First-principles data

| compound | system | method | ²⁷Al quadrupolar coupling constant [MHz] | integrated spin magnetization in the atom's Voronoi volume [electrons] |
|---|---|---|---|---|
| w-aluminium nitride | Ti atom occupying an Al lattice site (TiAl), charge 0, spin 1/2, about Cs symmetry, nucleus: Al with 4 N at 1.88 to 1.90 Å, 3.03 Å from the atom with the most spin, mean of 2 alike | PBEsol on HSE06 geometries | -1.84 | 0.007 |